Calculated properties

## amorphous Al$_{2}$O$_{3}$ surface bearing 7.2 OH groups per nm², reaction [C2H3O2]* + WF6 → F* + [C2H3O2]WF5* at a full inhibitor layer of acetic acid (bound by AcOH + OH* → C2H3O2* + H2O; 5.4 per nm²), 1.11 nm² surface unit cell
r2SCAN+rVV10 results
remark: an unconfirmed saddle; one patch of a glass that a learned potential made; other bonds change too; the reference layer relaxed to a lower form; the slab has a lower form
Bader charge of the reacting Al atom at the transition state: 2.60 e
Bader charge of the reacting O atom at the transition state: -1.18 e
Bader charge of the reacting W atom at the transition state: 3.44 e
Bader charge of the reacting F atom at the transition state: -0.83 e